DFT results

compound  case  method  remark  result
TaCl5 adsorbed on amorphous Si3N4 with 4.3 NH2 and 4.3 NH per nm²  coverage 0.86 per nm², intact  r2SCAN+rVV10  one small patch, and a learned potential made the glass; the surface is metastable, as it has a lower form; a bond of the surface opens  deformation energy of the surface 2.33 eV; adsorbate distortion energy 1.27 eV; adsorbate-surface interaction energy E_int at the adsorbed geometry -5.59 eV; E_ads,nl (nonlocal dispersion part of the adsorption energy) -0.60 eV; adsorption ΔZPE 0.01 eV; highest normal-mode wavenumber of the adsorbate in the harmonic approximation 368 cm-1
W(NtBu)2(NMe2)2 adsorbed on hydroxylated monoclinic HfO2(-111), with 2.3 terminal OH and 2.3 bridging OH per nm²  coverage 0.57 per nm², intact  r2SCAN+rVV10  at best metastable, as a reacted form is lower in r2SCAN+rVV10  deformation energy of the surface 1.26 eV; adsorbate distortion energy 2.34 eV; adsorbate-surface interaction energy E_int at the adsorbed geometry -5.66 eV; E_ads,nl (nonlocal dispersion part of the adsorption energy) -1.27 eV
SiH3(NiPr2) adsorption on Si(100)-2×1 with a single Cl on each atom of every dimer  0.85 intact molecules per nm²  r2SCAN+rVV10  -  deformation energy of the surface 0.00 eV; adsorbate distortion energy 0.00 eV; adsorbate-surface interaction energy E_int at the adsorbed geometry -0.42 eV; E_ads,nl (nonlocal dispersion part of the adsorption energy) -0.32 eV
(2,4-dimethylpentadienyl)(ethylcyclopentadienyl)ruthenium adsorbed on bare Cu(111)  0.67 intact molecules per nm²  r2SCAN+rVV10  -  deformation energy of the surface 0.01 eV; adsorbate distortion energy 0.04 eV; adsorbate-surface interaction energy E_int at the adsorbed geometry -1.21 eV; E_ads,nl (nonlocal dispersion part of the adsorption energy) -0.72 eV